Compound & Space group & Method & Remark & Alloy formation enthalpy from the P$\bar{3}$m1 parent compounds NiCu$_{2}$ and CoCu$_{2}$ [meV per atom] \\
\hline
Co$_{3}$Cu$_{8}$Ni & #164 & OFR2 & doubtful: it includes the strain energy of another functional's geometry & 9.638 \\